First-principles data

| formula | symmetry | method | remark | ΔH_f [eV/atom] |
|---|---|---|---|---|
| IrPt₂Al₃ | Cmmm | LDA | doubtful: it includes the strain energy of another functional's geometry | -0.92 |
| double perovskite Ba₂ScSbO₆ | - | r²SCAN | - | -2.96 |
| GeTi₂SiSb₂ | P4̄m2 | HSE06 | - | -0.49 |
| CaB2SiO6 | R-3 | GGA-PBEsol | - | -2.80 |